{"compound": "V₂SCl₂", "space_group": "R3m", "method": "r²SCAN", "highest magnetic moment on any atom [μB]": 2.32, "magnetic polarization J [T]": 0.00, "E(lowest non-FM order) − E(FM) [meV per magnetic atom]": -210}
{"compound": "IrNb₆As", "space_group": "Pm3̄", "method": "r²SCAN", "formation enthalpy [eV atom⁻¹]": -0.40}
{"compound": "Cs2KVF6", "space_group": "Fm-3m", "method": "r²SCAN+U", "formation enthalpy [eV atom⁻¹]": -3.20}
{"compound": "Ba2MgZn3Bi4", "space_group": "C222", "system": "wavelength: 633, thickness: 10", "method": "r²SCAN+rVV10", "reflectance (633 nm) [%]": 52, "−Re(ε)/Im(ε) at a wavelength of 633 nm": 0.00, "CIELAB L*": 77, "redness (a*)": 1, "colour coordinate b*": -2, "CIELAB chroma C*ab": 2}